First-principles data

| Formula | Case | Method | Remark | Trap energy ET − EV for the +1/-1 transition, with respect to the a-Si3N4 valence band [eV] |
|---|---|---|---|---|
| N vacancy near the interface of SiO2 on Si3N4 (model 2) | within a-SiO2, 0.4 Å beyond interface 2, first shell of 3 Si | DFT-r2SCAN | one site in one model; includes a wider rearrangement of the stack; the defect moves or rebonds away from this site; the same calculation in HSE06 missed its lab check | 1.76 |